crystal; space group; case; theory; result
In3AlP3As; Amm2, No. 38; -1.2% biaxial strain in the (010) plane; r2SCAN+D3(BJ)-ATM; "elastic strain energy 3.183 meV/atom; ⟨σ∥⟩ (tension positive) -1.730 GPa"
moganite (SiO2); C2/c; +0.5% biaxial strain in the (010) plane; SCAN+rVV10; "elastic strain energy 0.057 meV/atom; ⟨σ∥⟩ (tension positive) 0.452 GPa"
MgYAuGa; F-43m, No. 216; +2% uniaxial strain along [110], other dimensions held; MACE-MPA-0 (machine-learned potential); "elastic strain energy 2.749 meV/atom; uniaxial stress (tension positive) 2.037 GPa"
TaMo3; Immm, No. 71; +3% shear strain between [010] and [001]; MACE-MPA-0 (machine-learned potential); "elastic strain energy 7.716 meV/atom; τ_shear 5.015 GPa"
Al2NP; Cm, No. 8; -1% uniaxial strain along [100]; r²SCAN; "elastic strain energy 1.108 meV/atom; uniaxial stress (tension positive) -2.353 GPa"
Cu2HgPbS4; I-42m, No. 121; +1% biaxial strain in the (001) plane; PET-OMat-S (machine-learned potential); "elastic strain energy 0.733 meV/atom; ⟨σ∥⟩ (tension positive) 0.537 GPa"
RuNi3Si8; Pm-3m, No. 221; +2.4% biaxial strain in the (001) plane; MACE-MPA-0 (machine-learned potential); "elastic strain energy 6.717 meV/atom; ⟨σ∥⟩ (tension positive) 3.401 GPa"
Sc3Zr2TiCo6; Cmmm; +1.2% biaxial strain in the (001) plane; PET-OMat-S (machine-learned potential); "elastic strain energy 2.872 meV/atom; ⟨σ∥⟩ (tension positive) 2.482 GPa"
Sr2CuInO3S; P4/nmm, No. 129; +1.6% biaxial strain in the (001) plane; r2SCAN+D3(BJ)-ATM; "elastic strain energy 4.737 meV/atom; ⟨σ∥⟩ (tension positive) 2.896 GPa"
Pb4SnS4Se; R-3m, No. 166; -2% biaxial strain in the (0001) plane; PET-MAD-S 1.6 (machine-learned potential); "elastic strain energy 4.695 meV/atom; ⟨σ∥⟩ (tension positive) -1.388 GPa"
FeCoNi2; P4/mmm, No. 123; +2% biaxial strain in the (001) plane; MACE-MPA-0 (machine-learned potential); "elastic strain energy 7.598 meV/atom; ⟨σ∥⟩ (tension positive) 5.116 GPa"
delafossite AgGaO2; R-3m, No. 166; +3% uniaxial strain along [1-100]; BLYP+D3(BJ); "elastic strain energy 6.168 meV/atom; uniaxial stress (tension positive) 5.257 GPa"